{"formula": "Mg3Tm3Cr8", "sg": "Immm, No. 71", "xc": "DFT (PBE)", "E_f [eV atom⁻¹]": 0.32}
{"formula": "ordered Hg0.5Zn0.5S", "sg": "P3m1, No. 156", "xc": "PBE+D3(BJ)", "E_f [eV atom⁻¹]": -0.53}
{"formula": "In3Li5O4", "sg": "P2", "xc": "DFT (PBE)", "E_f [eV atom⁻¹]": -1.29}
{"formula": "fluorite-type PtIn2", "xc": "SCAN", "E_f [eV atom⁻¹]": -0.69}
{"formula": "ordered ZrGe0.5Sn0.5", "sg": "P3m1, No. 156", "xc": "DFT (PBE)", "E_f [eV atom⁻¹]": -0.03}
{"formula": "AlBNP", "sg": "P-6m2, No. 187", "xc": "DFT (LDA)", "E_f [eV atom⁻¹]": -0.60}
{"formula": "ordered PbSi0.5Ge0.5O4", "sg": "Pm, No. 6", "xc": "DFT (PBE)", "E_f [eV atom⁻¹]": -1.30}
{"formula": "B2NAs", "sg": "Cmm2, No. 35", "xc": "optB88-vdW", "E_f [eV atom⁻¹]": 0.04}
{"formula": "rock-salt SiC", "sg": "Fm-3m", "expt.": "SiC (β, cubic, F-43m): formation enthalpy = -65.3 kJ/mol, or -0.338 eV/atom (298 K)", "xc": "PET-MAD-S 1.6 (machine-learned potential)", "remark": "doubtful: it includes the strain energy of another functional's geometry", "E_f [eV atom⁻¹]": 0.46}
{"formula": "ordered ZnSe0.5Te0.5", "sg": "Pmmm, No. 47", "xc": "DFT (r2SCAN)", "E_f [eV atom⁻¹]": -0.33}
{"formula": "lanthanum disilicate (La2Si2O7)", "sg": "P2_1/m, No. 11", "xc": "DFT (r2SCAN)", "E_f [eV atom⁻¹]": -3.47}
{"formula": "tin monoxide (SnO)", "sg": "Cmc2_1, No. 36", "expt.": "SnO (P4/nmm): formation enthalpy = -69.8 kcal/mol (298 K)", "xc": "rev-vdW-DF2", "E_f [eV atom⁻¹]": -1.33}